When Co at the symmetric (10-12)[1-210] tilt GB in Ru (hcp) (substitutional at Ru site, 5.84 solute atoms/nm²) is calculated with DFT (PBEsol) (remark: the functionals differ on the solute's moment), the Co solute magnetic moment is 0.86 μB.